First-principles data

AlN (aluminum nitride), H substitutional on N, q = -1, S = 1/2, H displaced into an interstitial-vacancy-like configuration, defect density 1e20 cm⁻³, without electron-phonon scattering, isotropic average; PBEsol (partly with r2SCAN force constants) + T-matrix and Boltzmann transport (remark: the same calculation in r2SCAN missed its lab check on dopants that give free carriers; leaves out scattering by the defect's spin or reorientation; the change in the bonds probably reaches beyond the atoms calculated; from a small supercell, whose images affect the defect strongly); lattice thermal conductivity at 300 K (with only the defect's mass change): 294 W/(m K)